Calculated properties

| Formula | Space group | Case | Theory | Remark | Result |
|---|---|---|---|---|---|
| cubic AuAl2 | Fm-3m | Br at a vacancy trap on the Au sublattice | PBEsol on rescaled r²SCAN geometries | not checked against measurements; the lowest interstitial has a host atom off its site, which may take a high barrier to reach; in the undisturbed crystal it would dissolve less, bind to vacancies much more strongly and perhaps move faster | log10 of the vacancy concentration per host atom required to trap 50% of the Br at 100 °C -39.1; log10 of the vacancy concentration per host atom required to trap 50% of the Br at 400 °C -21.8; log10 of the vacancy concentration per host atom required to trap 50% of the Br at 800 °C -13.8 |
| α-Al2O3(0001) hydroxylated to 15.3 bridging OH/nm² | - | reaction O-Al(OMe)2* + H2O → O-Al(OH)(OMe)* + MeOH (co-reactant's ligand exchange; following O-H* + Al(OMe)3 → O-Al(OMe)2* + MeOH; the grafted Al is bonded to one O and two OH of the surface), 1.37 nm² cell | r²SCAN+rVV10 | - | ΔZPE‡ relative to the adsorbed pre-reaction complex -0.09 eV; ZPE correction to the TS energy (relative to separated reactants) 0.03 eV; ZPE correction to E_ads (before reaction) 0.12 eV; ΔZPVE from isolated reactants to isolated products 0.06 eV |
| the gas-phase dissociative electron attachment e⁻ + CrCp(NH2) → CrCp + NH2⁻ | - | - | CCSD(T)//ωB97X-D3(BJ) | not checked against measurements | 0 K thermochemical limit for the reaction 3.23 eV |
| unpassivated TiN(100) surface | - | reaction CCTBA → CO* + C11H10Co2O5* (dissociative adsorption), 1.16 nm² cell | transition-state theory on r²SCAN+rVV10 | this method missed its lab check on barriers | log10 of the rate coefficient in s⁻¹ for crossing the barrier out of the adsorbed state at 100 °C 1.8; log10 of the rate coefficient in s⁻¹ for crossing the barrier out of the adsorbed state at 200 °C 4.3; log10 of the rate coefficient in s⁻¹ for crossing the barrier out of the adsorbed state at 300 °C 5.9; log10 of the rate coefficient in s⁻¹ for crossing the barrier out of the adsorbed state at 400 °C 7.0 |